With DFT-r2SCAN, we obtain for the (100) surface of Zr2AuAg (space group I4/mmm) (4.2 Å film) an E_surf of 1.45 J/m2.

Calculations on the (100) surface of FeCo2Pt (space group I-4m2) (3.6 Å film) with DFT-r2SCAN yield an E_surf of 2.30 J/m2.

With vdW-DF3-opt2, we obtain for the (110) face of ZnCo2Si (space group Fm-3m, no. 225) (3.9 Å film) (remark: doubtful: it includes the strain energy of another functional's geometry) an E_surf of 1.96 J/m2.

With DFT-HSE06, we obtain for the (100) face of Sn4PSe3 (space group I4/mmm, no. 139) (14.5 Å film) (remark: doubtful: it includes the strain energy of another functional's geometry) an E_surf of 0.18 J/m2.

With DFT-r2SCAN, we obtain for the (10-11) surface of Y2Se3 (space group R-3c) (11.7 Å film) an E_surf of 0.87 J/m2.

Calculations on the (311) surface of L12 TaIr3 (space group Pm-3m) (5.9 Å film) with DFT-PBEsol yield an E_surf of 3.75 J/m2.

Calculations on the (100) surface of BaMgBiH (space group P4/nmm) (9.4 Å film) with DFT-HSE06 yield an E_surf of 0.58 J/m2.

With vdW-DF, we obtain for the (11-20) face of NbZr3C2N2 (space group R-3m, no. 166) (6.4 Å film) (remark: doubtful: it includes the strain energy of another functional's geometry) an E_surf of 2.92 J/m2.

Calculations on the (110) surface of Ta5W3 (space group P4/mmm) (6.8 Å film) with DFT-HSE06 (remark: doubtful: it includes the strain energy of another functional's geometry) yield an E_surf of 3.06 J/m2.

Calculations on the (110) surface of Ti4MoCo3 (space group P4/mmm) (6.4 Å film) with r²SCAN+rVV10 yield an E_surf of 2.47 J/m2.

With AM05, we obtain for the (101) face of RhSc5Mg4 (space group P4/mmm, no. 123) (9.6 Å film) (remark: doubtful: it includes the strain energy of another functional's geometry) an E_surf of 1.43 J/m2.

With PET-OMat-S (machine-learned potential), we obtain for the (0001) face of Ni3Nb (space group P63/mmc, no. 194) (4.3 Å film) an E_surf of 1.98 J/m2.

With MACE-MPA-0 (machine-learned potential), we obtain for the (110) face of CuPt5Mg4 (space group P4/mmm, no. 123) (8.3 Å film) an E_surf of 1.38 J/m2.

With DFT-r2SCAN, we obtain for the (10-10) surface of Ru3Ir2Co (space group P-3m1) (6.9 Å film) an E_surf of 2.90 J/m2.

Calculations on the (10-10) surface of CrGe (space group P6/mmm) (18.6 Å film) with DFT-PBEsol yield an E_surf of 2.05 J/m2.

Calculations on the (110) face of Zn2AuZr (space group Fm-3m, no. 225) (9.0 Å film) with PET-OMAD-S (machine-learned potential) yield an E_surf of 1.28 J/m2.

With DFT-PBEsol, we obtain for the (110) face of AlY8 (space group I4/mmm, no. 139) (7.4 Å film) an E_surf of 1.08 J/m2.

With r²SCAN+SOC, we obtain for the (110) face of La2AsSe (space group P4/mmm, no. 123) (12.1 Å film) (remark: doubtful: it includes the strain energy of another functional's geometry) an E_surf of 0.59 J/m2.

Calculations on the (100) face of ZnPdLaGe2 (space group I-4m2, no. 119) (4.2 Å film) with DFT-r2SCAN yield an E_surf of 1.24 J/m2.

Calculations on the (001) face of AuK5I4 (space group I4/mmm, no. 139) (17.3 Å film) with DFT-r2SCAN yield an E_surf of 0.11 J/m2.

With r²SCAN+D3(BJ), we obtain for the (010) face of ordered CaGa1.5Al0.5 (space group Cm, no. 8) (6.7 Å film) an E_surf of 1.12 J/m2.

With PET-OMat-S (machine-learned potential), we obtain for the (110) face of ordered Mg2.5Zn0.5Ag2 (space group P4/mmm, no. 123) (9.4 Å film) an E_surf of 0.76 J/m2.

Calculations on the (110) face of AuIrHf4 (space group P4/mmm, no. 123) (9.1 Å film) with DFT (LDA) (remark: doubtful: it includes the strain energy of another functional's geometry) yield an E_surf of 2.31 J/m2.

Calculations on the (10-10) face of Al3PdSc3Si2 (space group P-62m, no. 189) (5.7 Å film) with r²SCAN+D3(BJ) yield an E_surf of 1.76 J/m2.